{"formula": "Au₂U", "sg": "P6/mmm, No. 191", "xc": "PBEsol+SOC", "remark": "not the ground state", "magnetic moment per atom [μB/atom]": 0.66}
{"formula": "Co₄Ni(010) surface", "sg": "Immm, No. 71", "case": "3.5 Å film", "xc": "r²SCAN", "magnetic moment per atom [μB/atom]": 1.68}
{"formula": "YCo2In", "sg": "Pmma", "xc": "r²SCAN", "magnetic moment per atom [μB/atom]": 0.82}
{"formula": "Co₂Mn₄Pd₃", "sg": "C2/m, No. 12", "xc": "GGA-PBEsol", "magnetic moment per atom [μB/atom]": 1.87}
{"formula": "Au₂GaMn(110) surface", "sg": "Fm3̄m, No. 225", "case": "6.7 Å film", "xc": "GGA-PBEsol", "magnetic moment per atom [μB/atom]": 1.05}
{"formula": "VPt3", "sg": "P21/m", "case": "(001) surface, 8.9 Å film", "xc": "r2SCAN+rVV10", "remark": "doubtful", "magnetic moment per atom [μB/atom]": 0.10}
{"formula": "MnRh6CdIn4", "sg": "Cmmm", "xc": "r²SCAN", "magnetic moment per atom [μB/atom]": 0.40}
{"formula": "BaSrLa2Co4O10", "sg": "I4/mmm", "xc": "r²SCAN", "remark": "doubtful: the run may have ended in a false, metastable or unconverged electronic or spin state", "magnetic moment per atom [μB/atom]": 0.70}
{"formula": "RhNi", "sg": "I41/amd", "case": "(100) surface, 3.6 Å film", "xc": "HSE", "magnetic moment per atom [μB/atom]": 1.10}
{"formula": "Gd₂In₃Yb", "sg": "P3̄m1, No. 164", "xc": "GGA-PBEsol", "magnetic moment per atom [μB/atom]": 2.40}
{"formula": "CoCuNi₂(112̄0) surface", "sg": "R3̄m, No. 166", "case": "3.7 Å film", "xc": "r²SCAN", "magnetic moment per atom [μB/atom]": 0.90}
{"formula": "PtNi3", "sg": "I4/mmm", "case": "(100) surface, 9.0 Å film", "xc": "SOGGA", "magnetic moment per atom [μB/atom]": 0.65}
{"formula": "CrRhAs", "sg": "P-62m", "case": "(10-10) surface, 22.1 Å film", "xc": "r²SCAN", "remark": "not the ground state", "magnetic moment per atom [μB/atom]": 1.31}
{"formula": "Cl₄I₂K₂Mn", "sg": "I4/mmm, No. 139", "xc": "HSE", "magnetic moment per atom [μB/atom]": 0.33}
{"formula": "CoGe (cobalt monogermanide)", "sg": "Pnma, No. 62", "case": "(100)-oriented surface, 5.4 Å film", "xc": "BEEF-vdW", "magnetic moment per atom [μB/atom]": 0.57}
{"formula": "MnSn₄Te₅", "sg": "I4, No. 79", "xc": "HSE12s", "remark": "not the ground state", "magnetic moment per atom [μB/atom]": 0.50}
{"formula": "CoCu5Al4", "sg": "C2/m", "case": "(010) surface, 7.9 Å film", "xc": "HSE", "magnetic moment per atom [μB/atom]": 0.19}
{"formula": "Cl₄GeMn", "sg": "C2/m, No. 12", "case": "two-dimensional structure, 2 layers", "xc": "LDA", "magnetic moment per atom [μB/atom]": 0.83}
{"formula": "Ni₄Rh(110) surface", "sg": "I4/m, No. 87", "case": "11.9 Å film", "xc": "HSE", "remark": "doubtful: the cells may be in different spin or electronic states, so their differences needn't come from the stated change", "magnetic moment per atom [μB/atom]": 0.94}
{"formula": "AlCo₃Ti₂(100) surface", "sg": "Cmmm, No. 65", "case": "4.1 Å film", "xc": "r2SCAN+rVV10", "remark": "doubtful", "magnetic moment per atom [μB/atom]": 0.20}
{"formula": "CoCu₂", "sg": "P2/m, No. 10", "xc": "HSE", "magnetic moment per atom [μB/atom]": 0.70}
{"formula": "CrHf₂N₃", "sg": "Immm, No. 71", "xc": "HSEsol", "magnetic moment per atom [μB/atom]": 0.48}
{"formula": "As₄Mn₇", "sg": "P6̄m2, No. 187", "xc": "r²SCAN", "magnetic moment per atom [μB/atom]": 2.01}
{"formula": "BaGeIrO₆(112̄0) surface", "sg": "P312, No. 149", "case": "10.2 Å film", "xc": "r²SCAN", "remark": "not the ground state; doubtful", "magnetic moment per atom [μB/atom]": 0.22}